Q: What does HSE06 give for P on C's site next to Ti on Si's site in 4H-SiC (space group P63mc) (4H polytype, charge 0, spin 1/2, on the quasi-cubic site of C and the quasi-cubic site of Si, about Cs symmetry, nucleus: C with 4 Si at 1.87 to 1.89 Å, 4.04 Å from the atom with the most spin, mean of 2 alike) (remark: not fully relaxed)?
A: The smallest-magnitude principal component of the carbon-13 HFC tensor is 13.7 MHz, the A(¹³C) principal value (second largest in magnitude) is 13.9 MHz, the largest-magnitude principal value of the ¹³C hyperfine tensor is 16.7 MHz and the core spin-polarisation contribution to the ¹³C Fermi contact term is -0.58 MHz.